hexagonal lanthanum(III) oxide [P-3m1, No. 164], complex of substitutional Si on the La site and interstitial O, charge 0, spin 1/2, about C1 symmetry, nucleus: La with 7 O at 2.35 to 2.74 Å, 2.64 Å from the atom with the most spin, mean of 2 alike
functional: DFT-HSE06
remark: this charge is never the stable one; the isotropic part lacks core polarization
isotropic HFCC for lanthanum-139: -11.2 MHz
lanthanum-139 axial hyperfine parameter b (with A∥ = a + 2b): -1.18 MHz